DFT results

Task: estimate the r²SCAN result for Ca<sub>3</sub>Pd<sub>7</sub>Sb<sub>4</sub> (space group C2/m, no. 12).
Answer: theoretical E<sub>g</sub> (with SOC) 0.00 eV

Task: estimate the r²SCAN result for Sr<sub>4</sub>Ir<sub>2</sub>Zn<sub>3</sub> (space group C2/m, no. 12).
Answer: theoretical E<sub>g</sub> (with SOC) 0.00 eV

Q: What does r²SCAN give for YIr3Zn2 (space group P6/mmm)?
A: The theoretical E<sub>g</sub> (with SOC) is 0.00 eV.

Task: estimate the r²SCAN result for Na2SrSn4 (space group C2/c).
Answer: theoretical E<sub>g</sub> (with SOC) 0.00 eV

Task: estimate the r²SCAN result for Pt<sub>2</sub>Cu<sub>5</sub> (space group C2/m, no. 12).
Answer: theoretical E<sub>g</sub> (with SOC) 0.00 eV

Q: What does r²SCAN give for Ra<sub>2</sub>MgPaO<sub>6</sub> (space group Fm-3m, no. 225)?
A: The theoretical E<sub>g</sub> (with SOC) is 0.00 eV.

Task: estimate the r²SCAN result for La<sub>6</sub>IrPd<sub>3</sub> (space group P2<sub>1</sub>/c, no. 14).
Answer: theoretical E<sub>g</sub> (with SOC) 0.00 eV

Task: estimate the r²SCAN+rVV10 result for Ba<sub>6</sub>Bi<sub>2</sub>ON (space group Fm-3m, no. 225).
Answer: theoretical E<sub>g</sub> (with SOC) 0.00 eV

Task: estimate the HSE result for Ba<sub>4</sub>YBi<sub>3</sub>O<sub>12</sub> (space group Im-3m, no. 229).
Answer: theoretical E<sub>g</sub> (with SOC) 0.00 eV

Q: What does r²SCAN give for Sc2MgHg (space group Fm-3m)?
A: The theoretical E<sub>g</sub> (with SOC) is 0.00 eV.

Task: estimate the r²SCAN result for Ni<sub>2</sub>Sb<sub>3</sub> (space group R-3c, no. 167).
Answer: theoretical E<sub>g</sub> (with SOC) 0.00 eV

Task: estimate the r²SCAN result for YIrAl2 (space group Cmcm).
Answer: theoretical E<sub>g</sub> (with SOC) 0.00 eV

Task: estimate the r²SCAN result for SrIrGa<sub>2</sub> (space group Cmcm, no. 63).
Answer: theoretical E<sub>g</sub> (with SOC) 0.00 eV

Q: What does r²SCAN give for Zr<sub>4</sub>IrZn<sub>3</sub> (space group Pmmm, no. 47)?
A: The theoretical E<sub>g</sub> (with SOC) is 0.00 eV.

Task: estimate the r²SCAN result for Mg<sub>8</sub>PtAu<sub>2</sub> (space group C2/m, no. 12).
Answer: theoretical E<sub>g</sub> (with SOC) 0.00 eV

Task: estimate the HSE result for BiMgO<sub>3</sub> (space group Pnma, no. 62).
Answer: theoretical E<sub>g</sub> (with SOC) 0.00 eV